[SevenNet-0 (machine-learned potential)] Mo4SSe5Te2 (P3m1), P3m1 order with 15% unlike pairs (remark: doubtful: it includes the strain energy of another functional's geometry): relative energy taking the P3m1 atomic ordering with 12% unlike-species pairs as zero = 2.566 meV per atom
[PET-MAD-S 1.6 (machine-learned potential)] VMoN2 (P63/mmc), P-3m1 order with 25% unlike pairs: relative energy taking the P3m1 atomic ordering with 12% unlike-species pairs as zero = 14.61 meV per atom
[DFT (r2SCAN)] CrMoN2 (P3m1), P3m1 order with 19% unlike pairs (remark: doubtful: it includes the strain energy of another functional's geometry): relative energy taking the P3m1 atomic ordering with 12% unlike-species pairs as zero = 16.77 meV per atom
[MACE-MPA-0+D3(BJ) (machine-learned potential)] Mg3Zn5O8 (P3m1), P3m1 order with 25% unlike pairs: relative energy taking the P3m1 atomic ordering with 12% unlike-species pairs as zero = -0.276 meV per atom